NiGeTeO6 (P42nm) by r2SCAN meta-GGA → bulk modulus 213 GPa
NSnTi$_3$ (Pm$\bar{3}$m) by r2SCAN meta-GGA → bulk modulus 151 GPa
CuAlSnSe4 (I-4) by r2SCAN meta-GGA → bulk modulus 42 GPa
Mg4Mo2O9 (C2/c) by r2SCAN+rVV10 → bulk modulus 162 GPa
Hf$_4$InN (P2/m) by DFT (PBEsol) → bulk modulus 138 GPa
Co$_3$Mn$_5$ (Cmmm) by r2SCAN meta-GGA → bulk modulus 145 GPa
HfZr2Si2 (P4/mbm) by r2SCAN+rVV10 → bulk modulus 144 GPa
CuDyIn$_5$ (P4/mmm) by DFT-LDA → bulk modulus 74 GPa
Cd$_3$OTi$_3$ (Fd$\bar{3}$m) by DFT (PBEsol) → bulk modulus 122 GPa
Ba$_2$La$_2$Se$_5$ (Cmce) by r2SCAN+rVV10 → bulk modulus 52 GPa
L21 GeRu$_2$Ti by r2SCAN meta-GGA → bulk modulus 250 GPa
Cu$_{16}$Hg$_7$IrS$_8$Si$_8$Te$_{24}$ (Cm) by r2SCAN+rVV10 → bulk modulus 62 GPa
CsInSe$_3$Zn (Cmcm) by r2SCAN+rVV10 → bulk modulus 29 GPa
B$_2$Ni$_5$Zr (C2/m) by r2SCAN meta-GGA → bulk modulus 201 GPa
ZnAlSbTe (R3m) by r2SCAN+rVV10 → bulk modulus 54 GPa
BaAgSeF (P4/nmm) by r2SCAN+rVV10 → bulk modulus 57 GPa
Ce$_2$Ni$_2$Zn (Immm) by r2SCAN+rVV10 → bulk modulus 79 GPa
Co$_4$Pd$_3$ (I4/mmm) by r2SCAN meta-GGA → bulk modulus 193 GPa
Si$_3$Y (I4/mmm) by DFT (PBEsol) → bulk modulus 98 GPa
Ga$_2$Nb$_5$Sb (I4/mcm) by r2SCAN meta-GGA → bulk modulus 179 GPa
O$_2$ScY (R$\bar{3}$m) by DFT (PBEsol) → bulk modulus 123 GPa
CaNi$_2$P$_2$ (I4/mmm) by r2SCAN+rVV10 → bulk modulus 130 GPa
YAlSe3 (P21/c) by r2SCAN meta-GGA → bulk modulus 44 GPa
Pb3(PO4)2 (C2/c) by r2SCAN meta-GGA → bulk modulus 42 GPa [experimental value: Pb3(PO4)2 (trigonal high-pressure phase, R-3m): bulk modulus 43.93 GPa (298 K, fit to data at 1.8-6 GPa, extrapolated to zero pressure, compression)]
SrSiF6 (R-3) by r2SCAN meta-GGA → bulk modulus 14 GPa
Bi$_5$S$_8$ (F$\bar{4}$3m) by r2SCAN+rVV10 → bulk modulus 36 GPa
O$_{12}$ScY$_7$ (C2/c) by r2SCAN meta-GGA → bulk modulus 151 GPa
CaPdIn4 (Cmcm) by r2SCAN+rVV10 → bulk modulus 65 GPa
Eu$_2$Sn$_3$Zn (P6$_3$/mmc) by r2SCAN meta-GGA → bulk modulus 43 GPa
CuLaPbS$_3$ (Pnma) by r2SCAN+rVV10 → bulk modulus 70 GPa
Ca$_5$Ge$_6$Pd$_6$ (Im$\bar{3}$m) by r2SCAN meta-GGA → bulk modulus 80 GPa
YMoO3 (Pnma) by r2SCAN+U → bulk modulus 186 GPa